| Formula | Space group | Functional | Result |
|---|---|---|---|
| La4AuAg2In | R-3m | GGA-PBEsol | DOS near E_F (about ±0.2 eV) 0.971 states/eV per atom |
| W2AlC | P63/mmc | GGA-PBEsol | DOS near E_F (about ±0.2 eV) 0.618 states/eV per atom; G_VRH 107.6 GPa; polycrystalline Young's modulus (Hill) 277.7 GPa; C11 327.2 GPa; C12 103.2 GPa; C13 202.7 GPa |